Calculated properties

Calculations on the (11-20) surface of CsMgTlCl6 [P312] (13.3 Å film) with HSE06 yield an ionization energy of 8.02 eV.
Calculations on rhombohedral BaZn2Al [R3m, no. 160] with MACE-MPA-0 (machine-learned potential) yield a bulk modulus of 41 GPa.
Calculations on a Te-for-S substitution (Te(S)) (site 4 of 4) in a sheet of Hf3TiS4Se4 (1-in-12 replacement) with GGA-PBEsol yield an electron affinity of 5.33 eV.
With HSE06, we obtain for a (1 1 0) slab of cubic ScAuZnIn [F-43m, no. 216] (7.0 Å thick) (remark: doubtful: it includes the strain energy of another functional's geometry) a surface energy of 0.96 J/m².
Calculations on a neutral missing B atom (v(B)) in monoclinic Hf3BSe3 [P21/m, no. 11] (simulation box of 28 atoms) with r²SCAN yield a mean outward shift of the defect site's first shell of neighbours of 0.139 Å and a largest shift of a host atom of 0.390 Å.
Calculations on a neutral Sn vacancy (site 2 of 3) in Ba2Au3Sn4As [P-4m2] (30-atom cell, from the pure elements) with r²SCAN (remark: doubtful) yield a formation energy of 0.97 eV.
Calculations on a Br-for-Se substitution (Br(Se)) in orthorhombic Pd3Se [Cmcm, no. 63] (1-in-8 replacement) with HSE06 yield a density of states within about 0.4 eV of the Fermi level of 0.296 states/eV per atom.
Calculations on tetragonal La2Pt3AuAl4 [P-4m2, no. 115] with LDA yield a density of states within about 0.4 eV of the Fermi level of 0.696 states/eV per atom.